DFT results

1. rhombohedral ScLiSSe in No. 160: HSE computed smallest direct gap 3.246 eV